First-principles data

formula	case	method	remark	¹⁷O C_Q [MHz]	EFG asymmetry parameter η
amorphous InGaZnO4 of low density (4.75 g/cm³)	O atom (bonded to 1 In, 1 Ga and 1 Zn at 1.87 to 2.07 Å), defect-free, quenched sample 2	r2SCAN	such values missed their lab check; a learned potential made the glass	5.46	0.78
amorphous 1:3:6 indium-gallium-zinc oxide	O atom (neighbours Ga at 1.88 Å (which has 4 O), Zn at 2.03 Å (3 O), Zn at 2.06 Å (4 O), Zn at 2.34 Å (5 O); 2.49 Å from the defect) at an O vacancy holding one H (charge +1; as H on metal; the missing O was bonded to 1 Ga and 3 Zn; nearest metals Zn at 1.7 Å, Zn at 1.9 Å, Zn at 2.2 Å, Ga at 2.9 Å and Zn at 2.9 Å)	LAK on r2SCAN geometries	such values missed their lab check; a learned potential made the glass	-4.19	0.71